Computed values

Compound, Symmetry, System, Theory, Energy above the competing phase assemblage with the Perdew-Burke-Ernzerhof functional [meV/atom]
Sr2ZrTiO6 (strontium zirconium titanium oxide), "I4/m, #87", compare: mixture, PBE against the same mixture, 13
LiAlC (lithium aluminum carbide), "Pnma, #62", compare: mixture, PBE against the same mixture, -11
LiBaF3, Pm-3m, compare: mixture, PBE against the same mixture, 26
Na2In2GeS6, "I-42d, #122", compare: mixture, PBE against the same mixture, -9
Cs4MnS4 (cesium manganese sulfide), "P-1, #2", compare: mixture, PBE against the same mixture, 67
NaCu3S2, P-42m, compare: mixture, PBE against the same mixture, 38
NaLiBe2N2, Aea2, compare: mixture, PBE against the same mixture, 15
YFe2B2 (yttrium iron boride), "I4/mmm, #139", compare: mixture, PBE against the same mixture, -66
CrOCl, Pmmn, compare: mixture, PBE against the same mixture, 24
TaRhP, Pnma, compare: mixture, PBE against the same mixture, 22
MgRh2H6 (magnesium rhodium hydride), "I4/mmm, #139", compare: mixture, PBE against the same mixture, 87
LaPt2Si (lanthanum platinum silicide), "Cmcm, #63", compare: mixture, PBE against the same mixture, -34
Rb2CoS3 (rubidium cobalt sulfide), "C2/m, #12", compare: mixture, PBE against the same mixture, 36
CeOs3B2 (cerium osmium boride), "P6/mmm, #191", compare: mixture, PBE against the same mixture, 28
CsBiHf2O6 (cesium bismuth hafnium oxide), "Pmc2_1, #26", compare: mixture, PBE against the same mixture, 39
Pb(OH)4, "Fdd2, #43", compare: mixture, PBE against the same mixture, 53